First-principles data

According to HSE06+D3(BJ)//r2SCAN+rVV10, Rh_6 cluster on 1L-MoSe2 (most favorable adsorption geometry found, cluster unreacted with the surface) (remark: the same calculation in r2SCAN+rVV10 missed its lab check) has an Eb = [n E_adatom/slab − E_cluster/slab − (n − 1) E_slab]/n of 0.73 eV and a cluster binding energy per atom with respect to atoms in vacuum (> 0 if bound) of 3.23 eV.